Simulation summary

Within rev-vdW-DF2, Sc3Zr [Pm-3m] is found to have a V/N of 23.3 Å³/atom. Pd4Pt2Ge3 [Amm2] was studied in DFT (LDA), where its computed band-gap energy equals 0.00 eV. Sr4N2HCl [R-3m] was studied in DFT-r2SCAN, where its a-axis lattice constant equals 3.850 Å, its unit-cell edge length c equals 40.03 Å, its crystallographic density Dx equals 4.024 g/cm^3 and its avg. NN distance rNN equals 2.696 Å. AuPd2Sn2Sb [R-3m] was studied in rMS-RPBEl, where its ΔHf equals -0.27 eV per atom. Within DFT-r2SCAN, MgHgZnS3 [P3m1] is found to have a ΔHf of -0.91 eV per atom. Within DFT (LDA), SrRu2GaAs [I4mm] is found to have a density of states within about 0.4 eV of the Fermi energy of 0.510 states/eV per atom. Within GW (G0W0 from r2SCAN), SnPb3F4Br4 [Cm] (under uniaxial strain of +0.8% in the [010] direction) is found to have a computed band-gap energy of 3.74 eV. Ni3AgN [Pm-3m] (-3% biaxial strain parallel to (001)) was studied in PET-OMat-S (machine-learned potential), where its E_strained − E_unstrained equals 20.93 meV atom⁻¹ and its avg. in-plane stress (+ = tension) equals -10.77 GPa. Within DFT (LDA), Pb4SSe2Te [P4mm] is found to have a V/N of 28.0 Å³/atom. Within DFT-HSE06, B5P2AsBi2 [C2] (at 20 gigapascals) is found to have a computed direct band gap of 2.134 eV. Within DFT-r2SCAN, ordered Ge0.75Sn0.25O2 [Pmmm] is found to have a Debye temperature derived from elastic moduli of 684.4 K. Within LAK, body-centered cubic Ru is found to have a computed band-gap energy of 0.00 eV. As measured, Ru (phase not stated) has a band gap of 0 eV (a metal, no gap).